CdZnSnSe₄ [I4̄]
functional: r2SCAN meta-GGA
remark: without LO-TO splitting
ω_max(Γ): 241 1/cm

Hg₂SnSiAs₄ [I4̄2m]
functional: HSE12s
V/N: 26 Å^3/atom

Hg₅S₄Se [I4/mmm]
functional: PET-OMAD-S (machine-learned potential)
C44: 21.23 GPa
ν (Hill average): 0.357
vL (polycrystal): 3.331 km s⁻¹
transverse elastic wave velocity in the polycrystal: 1.573 km s⁻¹
θD from the mean sound velocity: 191.7 K

AgMg₂AlTe₄ [I4̄2m], at 1.5 GPa
functional: GGA-PBEsol
minimum optical phonon frequency ω_min at the Γ point (imaginary modes negative): 30.36 1/cm

TaMoAs₂ [Imm2]
functional: GGA-PBEsol
minimum optical phonon frequency ω_min at the Γ point (imaginary modes negative): 126.5 1/cm
λe-ph: 0.303
conduction-electron mean free path at 300 K: 7.900 nm

Sr₂BaPbTe₄ [P2/m]
functional: HISS+SOC
calculated minimum direct band gap: 2.298 eV

PtHgS₂ [P3m1]
functional: HSE06 hybrid DFT
remark: doubtful: it relaxed to a cell whose proportions differ from the given one's by over 8%
formation energy per atom: -0.3 eV per atom

Ti₄RuPd [P4/mmm], -3% biaxial strain in the (001) plane
functional: r2SCAN meta-GGA
lattice strain perpendicular to the (001) planes: 4.016 %